Calculated properties

Compound, Case, Theory, Remark, "Equilibrium coverage (200 °C, under 10 Pa of H2) [per nm²]", "Equilibrium coverage (300 °C, under 10 Pa of H2) [per nm²]", "Equilibrium coverage (400 °C, under 10 Pa of H2) [per nm²]"
an adlayer of atomic H on Ir(100), 1.19 nm² cell, harmonic free energies on rev-vdW-DF2, "rough, and ignores reactions", 13.4, 13.4, 0.0